{"compound": "Al7InN8", "space_group": "Cm", "system": "W(In) defect, chemically ordered alloy", "method": "r2SCAN", "nearest-neighbor W-N distance (charge state 0) [Å]": 1.99, "W displacement from the ideal lattice site, charge state 0 [Å]": 0.23, "nearest-neighbor W-N distance (charge state -1) [Å]": 2.02, "W displacement from the ideal lattice site, charge state -1 [Å]": 0.22}
{"compound": "ZnInGaO4", "space_group": "R3m", "system": "Li on Zn's site", "method": "r2SCAN", "unpaired electron count at charge +2": 1, "unpaired electron count at charge +1": 0.0, "unpaired electron count at charge 0": 1, "unpaired electron count at charge -1": 0.0}